Compound  System  Method  Remark  Result
a-GaZnO (Ga:Zn = 2:1)  Ga atom (bonded to 4 O; 3.23 Å from the defect) at an O vacancy with one H 3.6 Å away (charge -1; as H on metal; the missing O was bonded to 2 Ga and 1 Zn; the metals nearest to the vacant site are Ga at 1.5 Å, Ga at 1.6 Å, Zn at 2.1 Å, Ga at 3.2 Å and Ga at 3.2 Å)  HSE06 on r²SCAN geometries  such values missed their lab check; a learned potential made the glass; metals trap two of the electrons; includes a lasting rearrangement of the glass  quadrupole coupling C_Q of ⁷¹Ga 17.1 MHz
amorphous In-Ga-Zn-O (In:Ga:Zn = 2:3:1)  Ga atom (bonded to 4 O; to 5 O without the defect; 2.36 Å from the defect) at an O vacancy (charge 0; the missing O was bonded to 2 In and 2 Ga; nearest metals In at 1.9 Å, Ga at 1.9 Å, Ga at 2.4 Å, In at 2.4 Å and In at 3.6 Å)  r²SCAN  such values missed their lab check; a learned potential made the glass  quadrupole coupling C_Q of ⁷¹Ga 13.9 MHz; field-gradient asymmetry η 0.83
a-InGaZnO$_4$  Ga atom (neighbours O at 1.90, 1.90, 1.94 and 2.03 Å; H at 1.66 Å; nearest metal Ga at 2.82 Å; 1.66 Å from the defect) at an O vacancy holding one H (charge -1; as H on metal; the missing O was bonded to 2 Ga and 1 Zn; nearest metals Ga at 1.4 Å, Zn at 1.9 Å, Ga at 2.3 Å, Ga at 3.0 Å and Zn at 3.4 Å)  LAK on r²SCAN geometries  such values missed their lab check; a learned potential made the glass; it may ionize in a larger cell; metals trap two of the electrons, and in HSE06 such forms are almost never as stable as charge +1  quadrupole coupling C_Q of ⁷¹Ga -22.2 MHz; field-gradient asymmetry η 0.74
amorphous In-Ga-Zn-O (In:Ga:Zn = 1:4:1)  Ga atom (bonded to 4 O; to 5 O without the defect; 2.92 Å from the defect) at an O vacancy holding two H (charge +2; as one H on metal and a hydroxyl; the missing O was bonded to 1 In, 1 Ga and 1 Zn; nearest metals Ga at 2.0 Å, In at 2.2 Å, Zn at 2.2 Å, Ga at 3.2 Å and Ga at 3.8 Å)  LAK on r²SCAN geometries  such values missed their lab check; a learned potential made the glass  quadrupole coupling C_Q of ⁷¹Ga 33.9 MHz
a-InGaO (In:Ga = 2:1)  Ga atom (bonded to 5 O; 3.52 Å from the defect) at an O vacancy (charge +2; the missing O was bonded to 3 In and 1 Ga; nearest metals In at 2.3 Å, Ga at 2.4 Å, In at 2.5 Å, In at 3.2 Å and Ga at 3.5 Å)  HSE06 on r²SCAN geometries  such values missed their lab check; a learned potential made the glass  quadrupole coupling C_Q of ⁷¹Ga 15.0 MHz
a-Ga$_2$O$_3$  Ga atom (bonded to 5 O; 3.84 Å from the defect) at interstitial H (charge -1; as H on metal; nearest metals Ga at 1.6 Å, Ga at 2.5 Å, Ga at 3.0 Å, Ga at 3.2 Å and Ga at 3.3 Å)  LAK on r²SCAN geometries  such values missed their lab check; a learned potential made the glass; usually not the lowest form at this charge; includes a lasting rearrangement of the glass  quadrupole coupling C_Q of ⁷¹Ga -9.4 MHz
a-GaZnO (Ga:Zn = 1:5)  Ga atom (bonded to 4 O; 3.76 Å from the defect) at interstitial H (charge +1; as a hydroxyl; nearest metals Zn at 2.3 Å, Zn at 2.4 Å, Zn at 2.4 Å, Ga at 2.6 Å and Zn at 3.1 Å)  LAK on r²SCAN geometries  such values missed their lab check; a learned potential made the glass; includes a lasting rearrangement of the glass  quadrupole coupling C_Q of ⁷¹Ga 19.7 MHz
amorphous In-Ga oxide (In:Ga = 1:2)  Ga atom (bonded to 5 O; 3.92 Å from the defect) at interstitial H (charge -1; as a hydroxyl; nearest metals Ga at 2.5 Å, Ga at 2.6 Å, In at 2.7 Å, In at 3.2 Å and Ga at 3.2 Å)  HSE06 on r²SCAN geometries  such values missed their lab check; a learned potential made the glass; metals trap two of the electrons, and in HSE06 such forms are almost never as stable as charge +1  quadrupole coupling C_Q of ⁷¹Ga -18.2 MHz
a-InGaO (In:Ga = 1:5)  Ga atom (bonded to 5 O at 1.87 to 2.10 Å), sample 7, generated by quenching, no defect introduced  r²SCAN with semicore states  such values missed their lab check; a learned potential made the glass  quadrupole coupling C_Q of ⁷¹Ga 23.2 MHz
amorphous In-Ga-Zn-O (In:Ga:Zn = 4:1:1)  Ga atom (bonded to 5 O; 3.15 Å from the defect) at an O vacancy with one H 2.9 Å away (charge -1; as H on metal; the missing O was bonded to 3 In and 1 Zn; the metals nearest to the vacant site are In at 1.9 Å, In at 2.1 Å, Zn at 2.2 Å, In at 2.2 Å and In at 3.6 Å)  r²SCAN  such values missed their lab check; a learned potential made the glass; it may ionize in a larger cell; metals trap two of the electrons, and in HSE06 such forms are almost never as stable as charge +1  quadrupole coupling C_Q of ⁷¹Ga -17.9 MHz; field-gradient asymmetry η 0.88
amorphous In-Ga-Zn-O (In:Ga:Zn = 4:2:3)  Ga atom (bonded to 4 O; 3.30 Å from the defect) at an O vacancy holding one H (charge -1; as H on metal; the missing O was bonded to 2 In and 2 Zn; nearest metals In at 1.7 Å, In at 2.1 Å, Zn at 2.3 Å, Zn at 2.3 Å and In at 3.2 Å)  r²SCAN  such values missed their lab check; a learned potential made the glass; metals trap two of the electrons, and in HSE06 such forms are almost never as stable as charge +1  quadrupole coupling C_Q of ⁷¹Ga 19.1 MHz; field-gradient asymmetry η 0.41
a-GaZnO (Ga:Zn = 5:1)  Ga atom (bonded to 4 O; to 5 O without the defect; 2.12 Å from the defect) at an O vacancy with one H 3.9 Å away (charge +1; as H on metal; the missing O was bonded to 3 Ga; the metals nearest to the vacant site are Ga at 1.8 Å, Ga at 2.1 Å, Ga at 2.4 Å, Ga at 2.9 Å and Ga at 3.2 Å)  HSE06 on r²SCAN geometries  such values missed their lab check; a learned potential made the glass  quadrupole coupling C_Q of ⁷¹Ga 29.9 MHz
amorphous In-Ga-Zn oxide (In:Ga:Zn = 2:1:3)  Ga atom (bonded to 5 O; 2.51 Å from the defect) at interstitial H (charge -1; as a hydroxyl; nearest metals Zn at 2.4 Å, Zn at 2.5 Å, Ga at 2.5 Å, In at 2.8 Å and Ga at 3.0 Å)  LAK on r²SCAN geometries  such values missed their lab check; a learned potential made the glass; metals trap two of the electrons, and in HSE06 such forms are almost never as stable as charge +1; includes a lasting rearrangement of the glass  quadrupole coupling C_Q of ⁷¹Ga 13.3 MHz
a-GaZnO (Ga:Zn = 1:1)  Ga atom (bonded to 4 O at 1.82 to 1.88 Å) (the 2nd highest in coupling of 3 such), sample 4, generated by quenching, no defect introduced  r²SCAN with semicore states  such values missed their lab check; a learned potential made the glass  quadrupole coupling C_Q of ⁷¹Ga 11.6 MHz
amorphous In-Ga-Zn-O (In:Ga:Zn = 3:2:1)  Ga atom (bonded to 4 O; 2.47 Å from the defect) at interstitial H (charge +1; as a hydroxyl; nearest metals Ga at 2.5 Å, In at 2.7 Å, Zn at 2.8 Å, Ga at 3.1 Å and In at 3.1 Å)  HSE06 on r²SCAN geometries  such values missed their lab check; a learned potential made the glass; includes a lasting rearrangement of the glass  quadrupole coupling C_Q of ⁷¹Ga -12.4 MHz
amorphous In-Ga-Zn-O (In:Ga:Zn = 1:3:2)  Ga atom (bonded to 5 O at 1.88 to 2.01 Å), sample 8, generated by quenching, no defect introduced  LAK on r²SCAN geometries  such values missed their lab check; a learned potential made the glass  quadrupole coupling C_Q of ⁷¹Ga 24.3 MHz
amorphous In-Ga-Zn oxide (In:Ga:Zn = 1:1:2)  Ga atom (bonded to 4 O; 3.44 Å from the defect) at interstitial H (charge -1; as a hydroxyl; nearest metals Ga at 2.3 Å, Zn at 2.4 Å, In at 3.0 Å, Ga at 3.1 Å and In at 3.1 Å)  LAK on r²SCAN geometries  such values missed their lab check; a learned potential made the glass; it may ionize in a larger cell; metals trap two of the electrons, and in HSE06 such forms are almost never as stable as charge +1  quadrupole coupling C_Q of ⁷¹Ga 13.9 MHz
amorphous In-Ga-Zn-O (In:Ga:Zn = 1:3:6)  Ga atom (bonded to 4 O at 1.80 to 1.93 Å), sample 6, generated by quenching, no defect introduced  LAK on r²SCAN geometries  such values missed their lab check; a learned potential made the glass  quadrupole coupling C_Q of ⁷¹Ga -21.2 MHz
amorphous In-Ga-Zn-O (In:Ga:Zn = 1:2:1)  Ga atom (bonded to 5 O; 3.97 Å from the defect) at an O vacancy (charge +2; the missing O was bonded to 2 In and 1 Ga; nearest metals Ga at 2.4 Å, In at 2.4 Å, In at 2.4 Å, Zn at 3.0 Å and In at 3.6 Å)  HSE06 on r²SCAN geometries  such values missed their lab check; a learned potential made the glass  quadrupole coupling C_Q of ⁷¹Ga -20.3 MHz
a-InGaO (In:Ga = 1:1)  Ga atom (neighbours O at 1.81, 1.86 and 1.91 Å; H at 1.54 Å; nearest metal Ga at 2.95 Å; 1.54 Å from the defect) at an O vacancy with one H 3.2 Å away (charge -1; as H on metal; the missing O was bonded to 1 In and 2 Ga; the metals nearest to the vacant site are In at 1.7 Å, Ga at 1.7 Å, Ga at 2.2 Å, Ga at 2.6 Å and Ga at 3.5 Å)  LAK on r²SCAN geometries  such values missed their lab check; a learned potential made the glass; metals trap two of the electrons, and in HSE06 such forms are almost never as stable as charge +1; includes a lasting rearrangement of the glass  quadrupole coupling C_Q of ⁷¹Ga -23.7 MHz; field-gradient asymmetry η 0.27
amorphous Ga-Zn oxide (Ga:Zn = 1:2)  Ga atom (with a share of the trapped electrons; neighbours O at 1.84, 1.88 and 2.14 Å; nearest metal Ga at 2.56 Å; 1.49 Å from the defect) at an O vacancy holding one H (charge -1; as H on metal; the missing O was bonded to 3 Ga; nearest metals Ga at 1.5 Å, Ga at 1.9 Å, Ga at 2.0 Å, Zn at 2.5 Å and Zn at 3.4 Å)  LAK on r²SCAN geometries  such values missed their lab check; a learned potential made the glass; it may ionize in a larger cell; metals trap two of the electrons, and in HSE06 such forms are almost never as stable as charge +1  quadrupole coupling C_Q of ⁷¹Ga 37.7 MHz; field-gradient asymmetry η 0.61